compound; system; method; remark; ¹⁷O C_Q [MHz]
amorphous InGaZnO4 of low density (4.75 g/cm³); O atom (bonded to 2 Ga and 1 Zn at 1.82 to 2.00 Å), defect-free, quenched sample 7; LAK on r²SCAN geometries; "such values missed their lab check; a learned potential made the glass; the sign means little, as η is near 1"; -4.09